r2SCAN+rVV10 on rescaled r2SCAN geometries run on WSi2 (I4/mmm), N trapped at a vacancy of W, N next to 4 Si, including the vacancy's formation, N taken from NH3 with release of H2, removed W referred to the pure element (remark: not checked against measurements; vacancy energies converge slowly with the cell's size in this crystal) finished: heat of solution without zero-point correction = 4.72 eV, dissolution energy with r2SCAN zero-point correction = 4.30 eV
RPBE on r2SCAN geometries run on Mo3Si (Pm-3n), Ir on Si's site (remark: not checked against measurements) finished: solution energy of Ir relative to bulk Ir and bulk Si = 0.99 eV
DD-PBE0 on r2SCAN geometries run on an extra Ta atom in amorphous Si2N2O, charge +3, Fermi level at mid-gap, mean over cells' lowest sites (remark: not checked against measurements; a learned potential made the glass; the guest binds to a flaw of the glass in some cells) finished: E_sol (ref. free Ta atom) = -3.26 eV
PBEsol on r2SCAN geometries run on interstitial Au in amorphous La₂O₃, charge +1, Fermi level at mid-gap, mean over cells' lowest sites (remark: not checked against measurements; a learned potential made the glass; the glass settled further in some cells) finished: formation energy in the Au-rich limit (bulk Au reference) = 0.84 eV, E_sol (ref. free Au atom) = -2.89 eV
RPBE on r2SCAN geometries run on TiSi (Pnma), Cr on Si's site, rich limits set by the pure elements or spontaneous vacancies, ignoring other compounds (remark: not checked against measurements) finished: Cr impurity formation energy in the Ti-rich limit, referenced to bulk Cr = 0.83 eV, Cr impurity formation energy in the Si-rich limit, referenced to bulk Cr = 2.31 eV
r2SCAN+rVV10 on r2SCAN geometries run on additional Y atom in F-doped silica glass (SiOF) with 7% F, charge +2, Fermi level at mid-gap, mean over cells' lowest sites (remark: not checked against measurements; the glass is a bond-switching model) finished: formation energy in the Y-rich limit (bulk Y reference) = -0.15 eV, E_sol (ref. free Y atom) = -4.48 eV
r2SCAN on r2SCAN+rVV10 geometries run on a-GeSe₂, one H2 molecule, at one cell's lowest site, centred 3.24 Å from the nearest atom of the undisturbed glass, closest contact H to Se 3.01 Å (remark: not checked against measurements; a learned potential made the glass) finished: ΔE_sol (free gas → dissolved state, negative if exothermic) = -0.03 eV
PBEsol on r2SCAN geometries run on CMo₂ (Pbcn), Re in an interstitial position (remark: not checked against measurements; it pushes an atom of Mo off its site) finished: Re defect formation energy (reference: elemental bulk Re) = 6.14 eV
RPBE on r2SCAN geometries run on Al₂Pt (Fm-3m), Si dopant on an Al site (remark: not checked against measurements) finished: solution energy of Si relative to bulk Si and bulk Al = 0.46 eV
optB86b-vdW on r2SCAN geometries run on NbSi₂ (P6₂22), Sn dopant on a Nb site (remark: not checked against measurements) finished: solution energy of Sn relative to bulk Sn and bulk Nb = 5.07 eV
RPBE on r2SCAN geometries run on interstitial Sb in amorphous WSi₂, relaxed from the largest voids, mean over sites (remark: not checked against measurements; a learned potential made the glass) finished: formation energy in the Sb-rich limit (bulk Sb reference) = 1.55 eV
PBE0-D3(BJ) on r2SCAN+rVV10 geometries run on a-Zr₂Al₂O₇, one Kr atom, at one cell's lowest site, centred 1.96 Å from the nearest atom of the undisturbed glass, closest contact Kr to O 2.68 Å (remark: not checked against measurements; a learned potential made the glass; bonds of the glass change) finished: ΔE_sol (free gas → dissolved state, negative if exothermic) = 1.76 eV
r2SCAN+rVV10 run on amorphous Ga2O3, one Kr atom, at one cell's lowest site, centred 2.22 Å from the nearest atom of the undisturbed glass, closest contact Kr to O 2.75 Å (remark: not checked against measurements; a learned potential made the glass) finished: ΔE_sol (free gas → dissolved state, negative if exothermic) = 1.49 eV, ZPE correction to the solution energy = 0.03 eV
PBEsol on rescaled r2SCAN geometries run on CoAl (Pm-3m), interstitial He, most stable site, He next to 2 Co, He taken from He gas (remark: not checked against measurements; run without spin, though r2SCAN would give the crystal moments) finished: heat of solution without zero-point correction = 5.36 eV, dissolution energy with r2SCAN zero-point correction = 5.46 eV
optB86b-vdW on r2SCAN geometries run on NV (P-6m2), Cr in an interstitial position (remark: not checked against measurements) finished: Cr defect formation energy (reference: elemental bulk Cr) = 8.53 eV
HSE06 on r2SCAN geometries run on an extra W atom in hydrogenated amorphous silicon carbonitride (SiCN:H) with 21% H, charge +2, Fermi level at mid-gap, mean over cells' lowest sites (remark: not checked against measurements; the glass is a bond-switching model; the guest binds to a flaw of the glass in some cells; the glass settled further in some cells) finished: E_sol (ref. free W atom) = -4.54 eV
PBEsol on r2SCAN geometries run on MoN (Pnma), In dopant on a N site (remark: not checked against measurements; the perfect host can distort, which makes this less sure) finished: solution energy of In relative to bulk In and N₂ = 9.17 eV
PBEsol on r2SCAN geometries run on interstitial Be in amorphous Ta₅₀N₃₂O₁₈, relaxed from the largest voids, mean over sites (remark: not checked against measurements; a learned potential made the glass) finished: formation energy in the Be-rich limit (bulk Be reference) = -0.88 eV
optB86b-vdW on r2SCAN geometries run on CMo (P-6m2), Ag in an interstitial position (remark: not checked against measurements; it pushes an atom of C off its site) finished: Ag defect formation energy (reference: elemental bulk Ag) = 11.23 eV
PBE0-D3(BJ) on r2SCAN+rVV10 geometries run on amorphous As2Se3, one CO molecule, at one cell's lowest site, centred 2.88 Å from the nearest atom of the undisturbed glass, closest contact O to Se 3.19 Å (remark: not checked against measurements; a learned potential made the glass) finished: ΔE_sol (free gas → dissolved state, negative if exothermic) = -0.22 eV
r2SCAN run on NTa (P-62m), bound S–vacancy pair, with the vacancy on the Ta site,, the lowest of the inequivalent Ta sites, S next to 1 Ta and 3 N, including the vacancy's formation, S taken from S2 gas, removed Ta referred to the pure element (remark: not checked against measurements) finished: heat of solution without zero-point correction = 4.90 eV, E_sol (with ZPE) = 4.92 eV
r2SCAN on r2SCAN+rVV10 geometries run on amorphous SiBCN with 8% H (modelled as Si28B24N54C8H10), one Xe atom, at one cell's lowest site, centred 3.05 Å from the nearest atom of the undisturbed glass, closest contact Xe to N 3.22 Å (remark: not checked against measurements; the glass is a bond-switching model; bonds of the glass change; counted from a lower form of the glass) finished: ΔE_sol (free gas → dissolved state, negative if exothermic) = 0.29 eV
PBEsol on r2SCAN geometries run on interstitial W in amorphous LaAlO₃, charge +5, Fermi level at mid-gap, mean over cells' lowest sites (remark: not checked against measurements; a learned potential made the glass) finished: formation energy in the W-rich limit (bulk W reference) = 1.62 eV, E_sol (ref. free W atom) = -7.52 eV
RPBE on r2SCAN geometries run on an extra Na atom in amorphous Mo2C, relaxed from the largest voids, mean over sites (remark: not checked against measurements; a learned potential made the glass) finished: formation energy in the Na-rich limit (bulk Na reference) = 3.00 eV